First-principles data

PBE+D4 gives the (010) surface of CuGaAsCl [Cc, #9] (11.8 Å thick) a theoretical bandgap of 0.88 eV.

PBEsol predicts that the (110) surface of GeSiO₄ [C222₁, #20] (15.0 Å thick) has a theoretical bandgap of 4.19 eV.

SevenNet-l3i5+D3(BJ) (machine-learned potential) gives a two-dimensional crystal of Sn₅ZnO₆ [Pm, #6] (1L) a formation enthalpy of -1.21 eV atom⁻¹.

HSE06 predicts that As substituting for Te (site 6 of 7) in W₄SeTe₇ [Cm, #8] (on 1 of 14 sublattice sites) (remark: doubtful) has a theoretical maximum gap around the Fermi energy of 0.834 eV, a total spin moment m_s of the cell of 0.000 μB and a largest local magnetic moment (spin contribution) of 0.000 μB.

PW91 predicts that Sn3CdSeTe3 [Pmmm] has an average DOS within approximately ±0.4 eV of the Fermi level of 0.180 states/eV per atom.

r2SCAN+rVV10 predicts that a neutral vacancy on the S sublattice (site 5 of 5) in W₃MoS₅Se₃ [Cm, #8] (relative to the pure elements, supercell of 24 atoms) (remark: doubtful: it includes the strain energy of another functional's geometry) has a ΔE_f of 3.47 eV.

TPSS predicts that HfSnS4 [P-421m] has an average DOS within approximately ±0.4 eV of the Fermi level of 0.165 states/eV per atom.

PBE gives the neutral N interstitial in EuCo₂Al₉ [P6/mmm, #191] (relative to the pure elements, supercell of 24 atoms) a ΔE_f of -0.84 eV.